Simulation summary

compound; symmetry; case; functional; remark; result
zirconium carbide (ZrC); Fm3̄m; zirconium vacancy diffusion, self-diffusion, μ limits set by elemental reference phases or by vacancy formation energy reaching zero, no competing compounds included; optB86b-vdW on r²SCAN geometries; "the same calculation in r2SCAN missed its lab check; a lower resting form isn't counted; diffusion in real samples may be far faster"; "activation energy of diffusion with equilibrium vacancies, Zr-rich 12.15 eV; activation energy of diffusion with equilibrium vacancies, C-rich 10.96 eV"
TiSi2; Cmcm; Ni migration by the vacancy mechanism, on Ti's site, paired with a vacancy of Ti, axes a < c < b, rich limits set by the pure elements or spontaneous vacancies, ignoring other compounds; optB86b-vdW on r²SCAN geometries; "the same calculation in r2SCAN missed its lab check; diffusion in real samples may be far faster"; "activation energy of diffusion with equilibrium vacancies, Ti-rich 6.33 eV; activation energy of diffusion with equilibrium vacancies, Si-rich 4.63 eV"
Ni₂Al₃; P3̄m1; rhenium diffusion via vacancies, substitutional on the Ni site, paired with a Ni vacancy, chemical potentials limited by the elemental phases or spontaneous vacancy formation, competing compounds neglected; DFT-r2SCAN; "this method missed its lab check; diffusion in real samples may be far faster"; "activation energy of diffusion with equilibrium vacancies, Ni-rich 4.38 eV; activation energy of diffusion with equilibrium vacancies, Al-rich 2.78 eV"
rhenium (Re); P6₃/mmc; platinum diffusion via vacancies, substitutional on the Re site, paired with V_Re; DFT-r2SCAN; this method missed its lab check on differences between solutes; "activation energy for diffusion including vacancy formation, thermal equilibrium vacancies 5.41 eV; Q at fixed vacancy concentration 2.16 eV"
titanium trialuminide (TiAl₃); I4/mmm; osmium diffusion via vacancies, from Os_Al plus V_Al, ground-state pair has Os moved to the Ti sublattice, rich-limit chemical potentials from the elements or vanishing vacancy formation energy, competing compounds neglected; RPBE on r²SCAN geometries; "the same calculation in r2SCAN missed its lab check; diffusion in real samples may be far faster"; "activation energy of diffusion with equilibrium vacancies, Ti-rich 2.73 eV; activation energy of diffusion with equilibrium vacancies, Al-rich 3.25 eV"
gold (Au); Fm3̄m; scandium diffusion via vacancies, substitutional on the Au site, paired with V_Au; DFT-r2SCAN; this method missed its lab check on differences between solutes; "activation energy for diffusion including vacancy formation, thermal equilibrium vacancies 1.31 eV; Q at fixed vacancy concentration 0.88 eV"
Ta₂AlC; P6₃/mmc; lithium diffusion via vacancies, substitutional on the Al site, paired with V_Al; RPBE on r²SCAN geometries; "the same calculation in r2SCAN missed its lab check; diffusion in real samples may be far faster"; activation energy of diffusion with equilibrium vacancies, referenced to bulk Al 3.63 eV
Pd2Si; P-62m; Re migration by the vacancy mechanism, on Pd's site, paired with a vacancy of Pd, rich limits set by the pure elements or spontaneous vacancies, ignoring other compounds; RPBE on r²SCAN geometries; "the same calculation in r2SCAN missed its lab check; diffusion in real samples may be far faster"; "activation energy of diffusion with equilibrium vacancies, Pd-rich 2.64 eV; activation energy of diffusion with equilibrium vacancies, Si-rich 1.65 eV"